{"compound": "a-InGaZnO (In:Ga:Zn = 4:1:1)", "system": "In atom (bonded to 6 O; to 5 O without the defect; 2.72 Å from the defect) at interstitial H (charge -1; as a hydroxyl; nearest metals Zn at 2.4 Å, In at 2.6 Å, In at 2.7 Å, In at 3.0 Å and In at 3.3 Å)", "method": "DFT (r2SCAN)", "remark": "not checked against measurements; a learned potential made the glass; metals trap two of the electrons, and in HSE06 such forms are almost never as stable as charge +1; includes a lasting rearrangement of the glass; without the cell's charged background, about 0.2 eV higher per unit of positive charge; with the core hole its sign may differ", "ΔEB(In 1s, initial state) with respect to the pristine-film In average [eV]": 0.12, "In 1s binding energy shift without final-state effects, relative to the same atom in the absence of the defect [eV]": 0.26}
{"compound": "amorphous indium zinc oxide with an atomic In:Zn ratio of 1:3", "system": "In atom (with a share of the trapped electrons; neighbours O at 2.03, 2.17 and 2.18 Å; nearest metal Zn at 2.51 Å; 3.35 Å from the defect) at interstitial H (charge -1; as a hydroxyl; nearest metals Zn at 2.5 Å, Zn at 2.6 Å, Zn at 2.7 Å, Zn at 2.7 Å and In at 2.9 Å)", "method": "DFT (r2SCAN)", "remark": "not checked against measurements; a learned potential made the glass; it may ionize in a larger cell; metals trap two of the electrons, and in HSE06 such forms are almost never as stable as charge +1; includes a lasting rearrangement of the glass; without the cell's charged background, about 0.2 eV higher per unit of positive charge; with the core hole its sign may differ", "ΔEB(In 1s, initial state) with respect to the pristine-film In average [eV]": 0.08, "In 1s binding energy shift without final-state effects, relative to the same atom in the absence of the defect [eV]": -0.17}
{"compound": "amorphous In-Ga oxide (In:Ga = 1:1)", "system": "In atom (neighbours O at 2.07, 2.07, 2.13, 2.17 and 2.18 Å; nearest metal Ga at 3.14 Å; 2.66 Å from the defect) at interstitial H (charge +1; as a hydroxyl; nearest metals In at 2.7 Å, In at 2.7 Å, In at 2.8 Å, Ga at 3.0 Å and Ga at 3.4 Å)", "method": "DFT (r2SCAN)", "remark": "not checked against measurements; a learned potential made the glass; without the cell's charged background, about 0.2 eV higher per unit of positive charge; with the core hole its sign may differ", "ΔEB(In 1s, initial state) with respect to the pristine-film In average [eV]": 0.35, "In 1s binding energy shift without final-state effects, relative to the same atom in the absence of the defect [eV]": 0.60}
{"compound": "a-InGaZnO (In:Ga:Zn = 5:1:3)", "system": "In atom (with a share of the trapped electrons; neighbours O at 2.16, 2.20, 2.28 and 2.30 Å; nearest metal Zn at 2.80 Å; 1.94 Å from the defect) at an O vacancy (charge 0; the missing O was bonded to 2 In and 2 Zn; nearest metals Zn at 1.5 Å, In at 1.9 Å, In at 2.0 Å, Zn at 2.9 Å and Zn at 3.5 Å)", "method": "DFT (r2SCAN)", "remark": "not checked against measurements; a learned potential made the glass; the structure isn't a minimum in HSE06; with the core hole its sign may differ", "ΔEB(In 1s, initial state) with respect to the pristine-film In average [eV]": 0.46, "In 1s binding energy shift without final-state effects, relative to the same atom in the absence of the defect [eV]": 0.22}